Calculated properties

revPBE0 gives KBrCl6 (C2/m) (+1.5% shear strain between [100] and [010]) (remark: doubtful: the step to a band edge, which was taken from another method's bands, may not hold here) a calculated smallest direct gap of 4.123 eV.